Q: What does RPA@r2SCAN give for Zr$_{2}$CrAg (P4/mmm, No. 123)?
A: The E$_{f}$ is 0.05 eV atom⁻¹.

Q: What does r2SCAN give for CuMn$_{2}$GeO$_{6}$ (R3, No. 146)?
A: The E$_{f}$ is -1.71 eV atom⁻¹.

Task: estimate the PBEsol result for AuSO4 (I-4).
Answer: E$_{f}$ -0.82 eV atom⁻¹

Q: What does r2SCAN give for Hf3Nb3N4O6 (Amm2) (remark: doubtful)?
A: The E$_{f}$ is -2.50 eV atom⁻¹.

Q: What does r2SCAN give for Sc$_{4}$HfCd$_{5}$ (P4/mmm, No. 123)?
A: The E$_{f}$ is -0.26 eV atom⁻¹.

Task: estimate the HSE06 result for KIBr (Cm) (remark: doubtful: it includes the strain energy of another functional's geometry).
Answer: E$_{f}$ -1.21 eV atom⁻¹

Q: What does WC give for MgLaCo$_{2}$Sb$_{2}$ (P-3m1, No. 164)?
A: The E$_{f}$ is -0.43 eV atom⁻¹.

Q: What does PBEsol give for La2CoLiC (P4/mmm)?
A: The E$_{f}$ is -0.12 eV atom⁻¹.

Q: What does rSCAN give for WC (P63/mmc)?
A: The E$_{f}$ is -0.03 eV atom⁻¹.
As measured, WC (simple hexagonal metal sublattice, P-6m2) has a formation enthalpy of -41 kJ/mol (298 K).

Task: estimate the PBEsol result for Ca$_{4}$NiS$_{6}$ (R-3c, No. 167).
Answer: E$_{f}$ -1.55 eV atom⁻¹

Task: estimate the PET-OMat-S (machine-learned potential) result for AuCuIn (P-6m2, No. 187).
Answer: E$_{f}$ -0.01 eV atom⁻¹

Task: estimate the MACE-MPA-0 (machine-learned potential) result for TiMoPd$_{4}$ (C2/m, No. 12).
Answer: E$_{f}$ -0.37 eV atom⁻¹

Q: What does PBEsol give for ZnAlSbSe (R3m, No. 160)?
A: The E$_{f}$ is -0.36 eV atom⁻¹.

Task: estimate the LDA result for Sc$_{2}$Rh$_{4}$ZnIn (R-3m, No. 166) (remark: doubtful: it includes the strain energy of another functional's geometry).
Answer: E$_{f}$ -0.81 eV atom⁻¹

Q: What does revTPSS give for Si2ZrGeO8 (I-42m) (remark: doubtful: it includes the strain energy of another functional's geometry)?
A: The E$_{f}$ is -2.30 eV atom⁻¹.

Q: What does PBEsol give for La$_{2}$ScAg (I4/mmm, No. 139)?
A: The E$_{f}$ is -0.08 eV atom⁻¹.